Computed values

polar orthorhombic (Pca21) HfO2 with La on 6.25% of the cation sites and compensating vacancies on 1.56% of the O sites, biaxially strained (-3%) (001) film, single Hf30La2O63 SQS, coherent polarization reversal, O-crossing path through Pbcm (cation planes traversed)
functional: DFT (r2SCAN)
remark: the same calculation in r2SCAN+rVV10 missed its lab check; real films switch at far lower fields
intrinsic coercive field for forward switching, from the steepest slope of the energy path: 20.6 MV/cm
backward intrinsic coercive field (maximum-slope estimate from the switching path): 20.5 MV/cm

wurtzite-type AlN with beryllium substituted on 8.33% and germanium on 8.33% of the cation sites, stress-free, single Al40Be4Ge4N48 special quasirandom structure, collective polarization reversal through the hexagonal-BN-like intermediate
functional: r²SCAN+rVV10
remark: this method missed its lab check; real films switch at far lower fields
intrinsic coercive field for forward switching, from the steepest slope of the energy path: 30.3 MV/cm
backward intrinsic coercive field (maximum-slope estimate from the switching path): 31.0 MV/cm

HfO2:(Y,W) in the polar Pca2₁ phase, on 12.5% and 6.25% of cation sites respectively, stress-free, one Hf26Y4W2O64 SQS, homogeneous ferroelectric reversal along the tetragonal-mediated path
functional: DFT (r2SCAN)
remark: the same calculation in r2SCAN+rVV10 missed its lab check; probably an upper bound; real films switch at far lower fields
intrinsic coercive field for forward switching, from the steepest slope of the energy path: 12.6 MV/cm
backward intrinsic coercive field (maximum-slope estimate from the switching path): 10.9 MV/cm

cation–anion codoped Pca2₁ Hf0.5Zr0.5O2 (Al on 6.25% of cation sites, F on 3.12% of anion sites), zero stress, single Hf15Zr15Al2O62F2 SQS, homogeneous polarization switching via Pbcm, O ions crossing the cation planes
functional: DFT (PBEsol)
remark: the same calculation in r2SCAN+rVV10 missed its lab check; real films switch at far lower fields
intrinsic coercive field for forward switching, from the steepest slope of the energy path: 14.2 MV/cm
backward intrinsic coercive field (maximum-slope estimate from the switching path): 14.2 MV/cm